Q: What does DFT-HSE06 give for a (110) slab of Ti₃MoGa₂ [P4/mmm] (4.5 Å thin film)?
A: The mean density of states in a window of roughly ±0.2 eV centred on EF is 0.836 states/eV per atom.